Computed values

Calculations on the conversion of surface-bound Al(CH3)2 and MoO2Cl2 into surface-bound Al(CH3)2Cl and MoO2Cl on Mo(111) with harmonic transition-state theory on RPBE//rev-vdW-DF2 yield a log10 of the reverse rate coefficient in s⁻¹ per surface site at 300 °C, for unit coverages of the reacting species of 5.2.